r²SCAN run on monoclinic La₃Pt₄Ga₂ [No. 12] finished: mean Bader basin volume (La) = 22.1 Å³, mean Bader basin volume (Pt) = 25.1 Å³, mean Bader basin volume (Ga) = 17.1 Å³
r²SCAN run on hexagonal Mg₂Cu₃Zn [No. 194] finished: nearest neighbours (Cu–Cu) = 2.44 Å, nearest neighbours (Cu–Zn) = 2.48 Å, nearest neighbours (Mg–Cu) = 2.86 Å
r2SCAN+U run on orthorhombic La₂CrSbO₇ [No. 74] finished: Curie temperature = 12 K, mean field temperature = 27 K, Curie Weiss temperature = 27 K, magnon bandwidth = 9.5 meV, spin wave stiffness = 9.4 meV Å², exchange stiffness = 0.08 pJ/m
r²SCAN run on rhombohedral Ba₄FeOs₂O₁₂ [No. 166] finished: sizes of spin moments (with spin-orbit coupling, Fe) = 3.84 μB, sizes of spin moments (with spin-orbit coupling, Os) = 0.52 μB, net spin moment (with spin-orbit coupling) = 2.14 μB per formula unit